Calculated properties

[GGA-PBEsol] Ca4Al6O12Te (space group I-43m), temperature: 300: share of the heat-carrying phonons' scattering that is by four-phonon collisions at 300 K by the Boltzmann equation in PBEsol = 18.1 %, free path beyond which half of the heat is carried at 300 K by the Boltzmann equation in PBEsol = 4.8 nm